DFT results

We ran r2SCAN on Fr3Rb2AgSbP in R3m and found that its density is 5.471 g/cm³, its mean distance to the nearest neighbour is 3.265 Å, its lattice constant a is 6.312 Å, its lattice constant c is 29.05 Å and its mean distance from the Rb site to its first shell of neighbours is 4.112 Å.

When Zr5In2Pb in I4/mmm is calculated with r2SCAN, the density is 8.246 g/cm³, the mean distance to the nearest neighbour is 3.141 Å, the lattice constant a is 4.480 Å, the lattice constant c is 17.91 Å and the mean distance from the Pb site to its 12 nearest neighbours is 3.187 Å.

We ran r2SCAN on Ti4CrN4 in I4/m and found that its density is 5.401 g/cm³, its mean distance to the nearest neighbour is 2.016 Å, its lattice constant a is 6.591 Å, its lattice constant c is 4.239 Å and its mean distance from the Cr site to its 4 nearest neighbours is 2.067 Å.

We ran r2SCAN on A15 V3Co ([001] axis strained uniaxially by -2%) and found that its density is 7.233 g/cm³, its mean distance to the nearest neighbour is 2.358 Å, its shortest distance from V to its first shell of neighbours is 2.262 Å, its longest distance from V to its first shell of neighbours is 2.828 Å and its mean transverse strain is 0.456 %.

When C10H8BrNO2S in P-1 is calculated with HSE06+D3, the density is 1.727 g/cm³, the mean distance to the nearest neighbour is 1.196 Å, the lattice constant a is 7.809 Å, the lattice constant b is 8.887 Å, the lattice constant c is 9.024 Å and the mean distance from the Br site to its first shell of neighbours is 1.891 Å.

When Au4CuZnGa2 in P4/mmm is calculated with r2SCAN, the density is 13.88 g/cm³, the mean distance to the nearest neighbour is 2.733 Å, the lattice constant a is 4.436 Å, the lattice constant c is 6.422 Å and the mean distance from the Au site to its 8 nearest neighbours is 2.738 Å.

We ran PBEsol on CrPd12Sn3 in P4/mmm and found that its density is 11.42 g/cm³, its mean distance to the nearest neighbour is 2.764 Å, its lattice constant a is 3.954 Å, its lattice constant c is 15.67 Å and its mean distance from the Pd site to its 12 nearest neighbours is 2.788 Å.

We ran r2SCAN on Mg4AuCu2Ga in R-3m and found that its density is 6.179 g/cm³, its mean distance to the nearest neighbour is 2.756 Å, its lattice constant a is 4.535 Å, its lattice constant c is 22.22 Å and its mean distance from the Mg site to its first shell of neighbours is 2.889 Å.

We ran HSE06 on CdZn3Se3Te in Imm2 and found that its density is 5.380 g/cm³, its mean distance to the nearest neighbour is 2.525 Å, its lattice constant a is 8.369 Å, its lattice constant b is 8.389 Å and its lattice constant c is 11.84 Å.

When Ti2CrRu in Fm-3m is calculated with r2SCAN, the density is 7.056 g/cm³, the mean distance to the nearest neighbour is 2.669 Å, the lattice constant a is 6.164 Å and the mean distance from the Ti site to its 8 nearest neighbours is 2.669 Å.

When ordered ScAs0.5Sb0.5 in P4/mmm is calculated with r2SCAN, the density is 5.142 g/cm³, the mean distance to the nearest neighbour is 2.849 Å, the lattice constant a is 4.029 Å, the lattice constant c is 5.703 Å and the shortest distance from Sc to another atom is 2.849 Å.

When inverse perovskite Ti3InN (+2% equibiaxial strain in (001)) is calculated with r2SCAN, the density is 6.102 g/cm³, the mean distance to the nearest neighbour is 2.256 Å, the shortest distance from Ti to its first shell of neighbours is 2.032 Å, the longest distance from Ti to its first shell of neighbours is 2.136 Å and the strain normal to the (001) plane is -2.977 %. Measurements on unstrained Ti3InN (cubic, Pm-3m) find a density of 6.15 g/cm³ (X-ray density).

We ran r2SCAN on La2HfRh4Pb3 in P-4m2 and found that its density is 10.87 g/cm³, its mean distance to the nearest neighbour is 2.832 Å, its lattice constant a is 4.452 Å, its lattice constant c is 11.48 Å and its mean distance from the Pb site to its first shell of neighbours is 2.692 Å.

We ran r2SCAN on Ba2Lu2Se5 in Ima2 and found that its density is 5.665 g/cm³, its mean distance to the nearest neighbour is 2.807 Å, its lattice constant a is 20.31 Å, its lattice constant b is 7.907 Å, its lattice constant c is 7.443 Å and its mean distance from the Se site to its 2 nearest neighbours is 2.732 Å.

When SiSSe in Pmm2 is calculated with r2SCAN+D3(BJ), the density is 3.379 g/cm³, the mean distance to the nearest neighbour is 2.201 Å, the lattice constant a is 3.405 Å, the lattice constant b is 3.507 Å, the lattice constant c is 5.724 Å and the mean distance from the Si site to its 4 nearest neighbours is 2.221 Å. As measured, SiSSe (phase not stated) has a density of 2.67 g/cm³ (orthorhombic, shock-synthesised, X-ray density).

We ran r2SCAN on Ru3Cu4Co in Amm2 and found that its density is 10.44 g/cm³, its mean distance to the nearest neighbour is 2.573 Å, its lattice constant a is 4.214 Å, its lattice constant b is 5.183 Å, its lattice constant c is 8.976 Å and its mean distance from the Cu site to its 12 nearest neighbours is 2.587 Å.